Calculated properties

crystal; system; functional; remark; s-orbital spin population in the atom's PAW sphere [electrons]; spin-up minus spin-down p occupancy of the atom's PAW sphere [electrons]; local d spin magnetization in the PAW sphere [electrons]
amorphous In-Ga-Zn oxide (In:Ga:Zn = 1:3:6); "Ga atom (neighbours O at 1.83, 1.83 and 1.90 Å; nearest metal Zn at 2.79 Å; 1.55 Å from the defect) with the most spin in its sphere at an O vacancy (charge +1; the missing O was bonded to 1 Ga and 3 Zn; nearest metals Ga at 1.6 Å, Zn at 2.0 Å, Zn at 2.0 Å, Zn at 2.6 Å and Zn at 3.5 Å)"; DFT-r2SCAN; "a learned potential made the glass; this form is never the stable one in HSE06"; 0.086; 0.112; 0.008
InGaZnO4 (amorphous, quench rate = 3 K/ps); "Ga atom (neighbours O at 1.80, 1.82, 1.84 and 1.93 Å; nearest metal In at 2.98 Å; 2.61 Å from the defect) at interstitial H (charge 0; as H on metal; nearest metals Zn at 1.8 Å, Ga at 2.1 Å, Ga at 2.4 Å, Ga at 2.6 Å and Ga at 3.3 Å)"; DFT-r2SCAN; "a learned potential made the glass; the structure isn't a minimum in HSE06; this form is never the stable one in HSE06"; -0.001; -0.002; 0.000